Simulation summary

Crystal; Space group; System; Method; Remark; Result
PtLiO6Cl; P312; -; RPBE; -; harmonic average of the effective mass of holes over crystal directions 1.414 m0
Al2PAs; P3m1; +3% uniaxial strain along [0001], other dimensions held; r2SCAN+D3(BJ); -; harmonic average of the effective mass of holes over crystal directions 0.379 m0
TiBa3O5; I4/mcm; -; PBE; doubtful; harmonic average of the effective mass of holes over crystal directions 1.318 m0
ordered Y3Sc0.5In0.5N4; R-3m; -; PBEsol; -; harmonic average of the effective mass of holes over crystal directions 0.641 m0
Cs2AgAsBr6; Fm-3m; -; PBEsol; -; "harmonic average of the effective mass of holes over crystal directions 0.321 m0; Hill-averaged shear modulus G_H 12.18 GPa; Hill Young's modulus E_H 32.15 GPa; elastic stiffness c11 50.60 GPa; elastic stiffness c12 19.30 GPa"
ordered Si0.5Ge0.5; R-3m; -; PBEsol; -; harmonic average of the effective mass of holes over crystal directions 0.152 m0
AuCs; Pm-3m; -; optB88-vdW; -; harmonic average of the effective mass of holes over crystal directions 0.167 m0
In5CuS4Se4; Cmm2; -; r²SCAN; doubtful; harmonic average of the effective mass of holes over crystal directions 1.336 m0